Computed values

CsRbZrO3 [C2/c] / DFT (r2SCAN) / energy offset between the first and second valence bands 0.10 eV
Sc2(CN2)3 [C2/m] / DFT (r2SCAN) / C46 0.6 GPa